Computed values

Task: estimate the r²SCAN with spin–orbit coupling result for C6H34B20N2O2 (P-1).
Answer: energy separation of the spin-split valence bands 0.00 meV, spin-splitting coefficient αVB 0.00 eV Å, magnitude of the conduction-band spin splitting 0.00 meV and conduction band spin splitting parameter αc 0.00 eV Å

Q: What does r²SCAN with spin–orbit coupling give for Ba3CaSe4 (barium calcium selenide) (P4/mmm, No. 123)?
A: The energy separation of the spin-split valence bands is 0.00 meV, the spin-splitting coefficient αVB is 0.00 eV Å, the magnitude of the conduction-band spin splitting is 0.00 meV and the conduction band spin splitting parameter αc is 0.00 eV Å.

Q: What does r²SCAN with spin–orbit coupling give for KReO2F4 (P-421m, No. 113)?
A: The energy separation of the spin-split valence bands is 0.00 meV and the magnitude of the conduction-band spin splitting is 71 meV.

Q: What does r²SCAN with spin–orbit coupling give for Tl2Ge2Se5 (C2/c, No. 15)?
A: The energy separation of the spin-split valence bands is 0.00 meV, the spin-splitting coefficient αVB is 0.00 eV Å, the magnitude of the conduction-band spin splitting is 0.00 meV and the conduction band spin splitting parameter αc is 0.00 eV Å.

Q: What does r²SCAN with spin–orbit coupling give for Rb2BaZn2S4 (rubidium barium zinc sulfide) (C2/m, No. 12)?
A: The energy separation of the spin-split valence bands is 0.00 meV, the spin-splitting coefficient αVB is 0.00 eV Å, the magnitude of the conduction-band spin splitting is 0.00 meV and the conduction band spin splitting parameter αc is 0.00 eV Å.

Task: estimate the r²SCAN with spin–orbit coupling result for NaBaPtH3 (sodium barium platinum hydride) (P63/mmc, No. 194).
Answer: energy separation of the spin-split valence bands 0.00 meV, spin-splitting coefficient αVB 0.00 eV Å, magnitude of the conduction-band spin splitting 0.00 meV and conduction band spin splitting parameter αc 0.00 eV Å

Q: What does r²SCAN with spin–orbit coupling give for Ag2Bi2Al2S3Cl8 (P-62c)?
A: The energy separation of the spin-split valence bands is 0.00 meV and the magnitude of the conduction-band spin splitting is 0.00 meV.

Task: estimate the r²SCAN with spin–orbit coupling result for In3AsO7 (C2221, No. 20).
Answer: energy separation of the spin-split valence bands 0.00 meV and magnitude of the conduction-band spin splitting 0.00 meV

Task: estimate the r²SCAN with spin–orbit coupling result for CaYO(BO3) (Pnma).
Answer: energy separation of the spin-split valence bands 0.00 meV, spin-splitting coefficient αVB 0.00 eV Å, magnitude of the conduction-band spin splitting 0.00 meV and conduction band spin splitting parameter αc 0.00 eV Å

Q: What does r²SCAN with spin–orbit coupling give for RaH2 (radium hydride) (P63/mmc, No. 194)?
A: The energy separation of the spin-split valence bands is 0.00 meV, the spin-splitting coefficient αVB is 0.00 eV Å, the magnitude of the conduction-band spin splitting is 0.00 meV and the conduction band spin splitting parameter αc is 0.00 eV Å.

Task: estimate the r²SCAN with spin–orbit coupling result for K2Na2ThSe4 (potassium sodium thorium selenide) (C2/m, No. 12).
Answer: energy separation of the spin-split valence bands 0.00 meV, spin-splitting coefficient αVB 0.00 eV Å, magnitude of the conduction-band spin splitting 0.00 meV and conduction band spin splitting parameter αc 0.00 eV Å

Q: What does r²SCAN with spin–orbit coupling give for CsHSeO4 (P21/c)?
A: The energy separation of the spin-split valence bands is 0.00 meV, the spin-splitting coefficient αVB is 0.00 eV Å, the magnitude of the conduction-band spin splitting is 0.00 meV and the conduction band spin splitting parameter αc is 0.00 eV Å.

Q: What does r²SCAN with spin–orbit coupling give for Fr2LiLuI6 (francium lithium lutetium iodide) (Fm-3m, No. 225)?
A: The energy separation of the spin-split valence bands is 0.00 meV, the spin-splitting coefficient αVB is 0.00 eV Å, the magnitude of the conduction-band spin splitting is 0.00 meV and the conduction band spin splitting parameter αc is 0.00 eV Å.

Q: What does r²SCAN with spin–orbit coupling give for C12H14Cl2N6O4 (P-1)?
A: The energy separation of the spin-split valence bands is 0.00 meV, the spin-splitting coefficient αVB is 0.00 eV Å, the magnitude of the conduction-band spin splitting is 0.00 meV and the conduction band spin splitting parameter αc is 0.00 eV Å.

Q: What does r²SCAN with spin–orbit coupling give for RbNa2SbF6 (R3)?
A: The energy separation of the spin-split valence bands is 2 meV, the magnitude of the conduction-band spin splitting is 0.00 meV and the conduction band spin splitting parameter αc is 0.09 eV Å.

Q: What does r²SCAN with spin–orbit coupling give for KLiSeF6 (P312, No. 149)?
A: The energy separation of the spin-split valence bands is 3 meV, the magnitude of the conduction-band spin splitting is 0.00 meV and the conduction band spin splitting parameter αc is 0.08 eV Å.